Computed values

compound  symmetry  case  functional  result
TiTcO4  I41md  -  r2SCAN+U  shear modulus μ 102 GPa; elastic modulus 268 GPa
strontium lanthanum nickel nitride (SrLa3Ni2N4)  Amm2  -  PBEsol  shear modulus μ 51 GPa; elastic modulus 133 GPa
CaMn2Au4 intermetallic  I4/mmm  -  r²SCAN  ΔHf -0.53 eV atom⁻¹
cadmium lead arsenide (CdPb2As2)  R-3m  -  r2SCAN+rVV10  ΔHf -0.13 eV atom⁻¹
beryllium aluminum oxide (Be15Al4O21)  Cm  gap: HSE06, wavelength: 150, thickness: 500  r2SCAN with independent particles and HSE06's gap, at 150 nm  real part of the refractive index at 150 nm (provided the direct gap exceeds the photon energy) 1.91; birefringence Δn at 150 nm for a photon energy below the direct gap 0.018
MoO5Sb  P-1  -  r2SCAN+rVV10  net magnetization 0.00 μ_B/atom
lutetium nickel oxide (Lu2NiO4)  P2_1  -  r2SCAN+U  site magnetic moment (max.) 1.67 Bohr magnetons; spontaneous magnetization 0.00 T; energy of the lowest non-ferromagnetic order relative to the ferromagnetic state -39 meV per magnetic atom
copper palladium telluride (CuPdTe3)  P-3m1  -  r2SCAN+rVV10  mean atomic volume 24.3 Å³/atom